[transition-state theory on PBEsol] Cu adatom at a close-packed step on Cu(100) with Ta at alternate step-edge sites (remark: the same calculation in r2SCAN+rVV10 missed its lab check on barriers; the added element's arrangement is assumed): rate per path of hopping along the step's foot (25 °C) = 1.4e+08 s⁻¹, rate per path of hopping along the step's foot (100 °C) = 1.1e+09 s⁻¹, rate per path of hopping along the step's foot (250 °C) = 1.1e+10 s⁻¹, rate per path of hopping along the step's foot (400 °C) = 3.8e+10 s⁻¹
[transition-state theory on PBEsol with r2SCAN+rVV10's prefactor] one adsorbed Ir atom at a B-type step (triangular microfacet) of Ir(111) with an alternating Ir–Ge step edge (remark: the same calculation in r2SCAN+rVV10 missed its lab check on barriers; the adatom is metastable, as it's lower once it enters or rearranges the surface; the added element's arrangement is assumed): rate per path of hopping along the step's foot (25 °C) = 5.5e-05 s⁻¹, rate per path of hopping along the step's foot (100 °C) = 0.12 s⁻¹, rate per path of hopping along the step's foot (250 °C) = 830 s⁻¹, rate per path of hopping along the step's foot (400 °C) = 110000 s⁻¹